Simulation summary

compound; symmetry; functional; result
FeIr3Al4; I4/mmm; r²SCAN; formation energy -0.9 eV per atom
Hf4FeCuP2; Pm; r²SCAN; sizes of spin moments (with spin-orbit coupling, Fe) 1.71 μB
SrMn6O12; C2/m; r2SCAN+U; bulk modulus 136 GPa
CaLaAgTe3; P2_1/m; r2SCAN+rVV10; "hole mass (along b) 0.24 m_e; hole mass (at 5° from a) 1.9 m_e; hole mass (at 5° from the normal to the ab plane) 16 m_e"
FrPtTeO6; P312; r²SCAN; formation energy -1.0 eV per atom
CsKSiTe2Se; C2/m; r2SCAN+rVV10; "electrons per atom (filled shells, Cs 5p) 6.0; band centre from the valence band top (filled shells, Cs 5p) -8.20 eV; electrons per atom (filled shells, K 3p) 6.0; band centre from the valence band top (filled shells, K 3p) -13.81 eV; electrons per atom (filled shells, Si 3p) 2.4; electrons per atom (filled shells, Te 5s) 1.8"
Cr3Sb(PO4)4; Pm; r2SCAN+U; "shear modulus 38.0 GPa; Young's modulus 95.3 GPa; Poisson ratio 0.26; density 3.96 g/cm³; hydrostatic bulk modulus 61.3 GPa; universal anisotropy index 2.0"
CaPdGa2Ge; Imm2; r²SCAN; volume 19 Å³ per atom
Y2Mg2Ni15; R-3m; r²SCAN; formation energy -0.2 eV per atom
Sc6Pt2In; Immm; r²SCAN; resistivity times mean free path along worst axis 42.2 ×10⁻¹⁶ Ω m²
TbTi2Ga4; I4/mmm; r²SCAN; volume 18 Å³ per atom
ZnAl2Te4; Fd-3m; r2SCAN+rVV10; "mean Bader charge (Zn) 0.60 e; mean Bader charge (Al) 1.98 e; mean Bader charge (Te) -1.14 e"